DFT results

Experimentally, HfO2 (monoclinic, P21/c) has a cohesive energy of 7.81 eV per atom (atomization enthalpy at 298 K, thermochemical cycle). Experimentally, HfO2 (phase not stated) has a density of 10.108 g/cm³ (X-ray diffraction). When orthorhombic-II HfO2 is calculated with r²SCAN, the volumetric mass density is 11.76 g/cm^3, the decomposition energy (negative if stable) is 116 meV/atom and the E_coh is 7.70 eV per atom. We ran r²SCAN on GaIn2Ni3 (No. 191) and found that its total magnetic moment per atom is 0.00 μB per atom. When Na2Sr(CO3)2 (R-3) is calculated with r²SCAN, the formation energy is -2.11 eV per atom. We ran r²SCAN+rVV10 on AgPRb2 (No. 63) and found that its total magnetic moment per atom is 0.00 μB per atom. When Ag2PRbS4 (No. 121) is calculated with r²SCAN+rVV10, the volumetric mass density is 4.20 g/cm^3, the decomposition energy (negative if stable) is -15 meV/atom and the E_coh is 3.47 eV per atom. We ran r²SCAN on CsRh2Cd4 (P4/mmm) and found that its total magnetic moment per atom is 0.00 μB per atom. We ran r²SCAN with independent particles and HSE06's gap, at long wavelengths on K12S12SiTi2 (No. 114) (gap: HSE06, wavelength: 589, thickness: 500) and found that its independent-particle refractive index in the long-wavelength limit is 1.92 and its IPA birefringence Δn(0) in the static limit is 0.030. When C2PaTh (No. 166) is calculated with PBEsol, Reuss's bound at 300 K, the PBEsol Reuss bulk modulus K_R at 300 K is 154.1 GPa. When AsCs2K (No. 194) is calculated with r²SCAN+rVV10, the atomic volume is 42.9 Å^3/atom. When HLaSi (No. 63) is calculated with isotropic Eliashberg theory in r²SCAN, the isotropic Eliashberg T_c (r2SCAN) is 0.0 K. When BeCl4Ra (No. 12) is calculated with r²SCAN+rVV10, the volumetric mass density is 3.83 g/cm^3 and the E_coh is 4.15 eV per atom. When Mg2SnCl6 (P-31m) is calculated with vdW-DF-cx, the volumetric mass density is 2.74 g/cm^3 and the decomposition energy (negative if stable) is 42 meV/atom. When Cs2Sn2BrCl5 (P21/c) (gap: HSE06, wavelength: 589, thickness: 500) is calculated with r²SCAN+rVV10, the calculated Kane energy at the minimum direct band gap is 3.58 eV. When Cl4CuNbO (No. 5) is calculated with r²SCAN+rVV10, the formation energy is -1.52 eV per atom. When B2O6SnZr (No. 148) is calculated with HSE06, the calculated minimum direct band gap is 4.64 eV. When LiMgSb (No. 186) is calculated with r²SCAN+rVV10 with independent particles and r²SCAN+rVV10's gap, the IPA optical dielectric constant is 9.24 and the polarization anisotropy of the absorption onset is 0.30 eV.